Compound; Symmetry; Case; Theory; Work of adhesion to Ag(001) (r2SCAN+rVV10) [J/m^2]; Adhesion-to-cohesion ratio for contact with silver (001) at the r²SCAN-rVV10 level
monoclinic BiGaHf2O8; P2, No. 3; partner: Ag(001); r2SCAN+rVV10; 2.07; 0.81